{"compound": "B on an interstitial site at the (101) twin boundary in C54-structured TiSi2", "system": "boundary solute density of one atom per 0.80 nm², a, b and c assigned from shortest to longest axis", "method": "GGA-PBEsol", "remark": "not checked against measurements", "segregation energy from an interstitial site in bulk TiSi2 (negative if bound) (most stable site) [eV]": 0.22}
{"compound": "interstitial O at the metastable form of the coincidence interface of C54 TiSi2(001) with N-terminated TiN(111)", "system": "most stable interstitial site, one solute atom per 1.38 nm², matched at 7:19 surface cells, rotated by 4.2°, TiN strained by -3.1% and -3.6%, with a the shortest axis and c the longest", "method": "r²SCAN", "remark": "not checked against measurements; an idealized interface, with no sites tried inside the TiN; the clean interface may be only metastable", "segregation energy from an interstitial site in bulk TiSi2 (negative if bound) [eV]": -2.66}
{"compound": "interstitial O at the coincidence interface of C54 TiSi2(001) with Ta-terminated WC-type TaN(0001)", "system": "one solute atom per 1.38 nm², matched at 7:19 surface cells, rotated by 4.2°, TaN strained by -1.2% and -1.8%, with a the shortest axis and c the longest", "method": "r²SCAN", "remark": "not checked against measurements; an idealized interface, with no sites tried inside the TaN; the host has moments that may be an artifact", "segregation energy from an interstitial site in bulk TiSi2 (negative if bound) (most stable site) [eV]": -2.44}
{"compound": "interstitial B at the coincidence interface of C54 TiSi2(001) with bcc Ta(110)", "system": "area per solute atom 1.18 nm², surface unit cell ratio 6:15, rotation angle 10.7°, Ta strain 1.6% and 0.2%, axis convention a < b < c", "method": "GGA-PBEsol", "remark": "not checked against measurements; an idealized interface, with no sites tried inside the Ta", "segregation energy from an interstitial site in bulk TiSi2 (negative if bound) (most stable site) [eV]": -1.13}
{"compound": "interstitial O at the coincidence interface of C54 TiSi2(001) with two sheets of graphene", "system": "most stable interstitial site, one solute atom per 0.59 nm², matched at 1:4 surface cells, rotated by 0.1°, graphene strained by -2.8% and -3.4%, with a the shortest axis and c the longest", "method": "r2SCAN+rVV10", "remark": "not checked against measurements; an idealized interface, with no sites tried inside the graphene", "segregation energy from an interstitial site in bulk TiSi2 (negative if bound) [eV]": -2.79}
{"compound": "interstitial C at the coherent interface of C54 TiSi2(001) with O-terminated α-quartz SiO2(0001)", "system": "one solute atom per 0.59 nm², matched at 1:1 surface cells, rotated by 0.1°, SiO2 strained by -2.9% and -3.4%, with a the shortest axis and c the longest", "method": "RPBE", "remark": "not checked against measurements; an idealized interface, with no sites tried inside the SiO2", "segregation energy from an interstitial site in bulk TiSi2 (negative if bound) (most stable site) [eV]": -1.77}
{"compound": "interstitial F at the coincidence interface of C54 TiSi2(001) with Si-terminated 3C-SiC(111)", "system": "most stable interstitial site, one solute atom per 0.59 nm², matched at 3:7 surface cells, rotated by 10.7°, SiC strained by 1.6% and 1%, with a the shortest axis and c the longest", "method": "r²SCAN", "remark": "not checked against measurements; an idealized interface, with no sites tried inside the SiC", "segregation energy from an interstitial site in bulk TiSi2 (negative if bound) [eV]": -2.19}